half-Heusler IrTiAs, under biaxial strain of -0.5% in the (001) plane
functional: HSE06
computed min. direct gap: 1.583 eV

RbH2I (Pmmn)
functional: PBEsol0
computed min. direct gap: 6.210 eV

Cd2SeTe (P-4m2), -2.25% uniaxial strain along [001], other dimensions held
functional: PBE0
computed min. direct gap: 1.832 eV

MgGeSb2 (I-42d), external pressure of 1.5 GPa
functional: MS-B86bl
computed min. direct gap: 0.613 eV

AuCa2As (Fm-3m), in the unit cell of Ca2AuSb
functional: revM11
computed min. direct gap: 3.693 eV

RbAsS2 (Cc), under biaxial strain of -1% in the (010) plane
functional: PBEsol
computed min. direct gap: 1.981 eV

ordered AgZnAl0.5Ga0.5Te3 (P1), external pressure of 6 GPa
functional: HSE06
computed min. direct gap: 1.457 eV

LuIn4GaN6 (C2/m)
functional: HSE06
computed min. direct gap: 1.177 eV